First-principles data

Crystal; Space group; Functional; Resistivity times mean free path along worst axis [×10⁻¹⁶ Ω m²]; Spin polarisation of current [%]
Ni6ZnIn intermetallic; P4/mmm; DFT (r2SCAN); 10.6; 18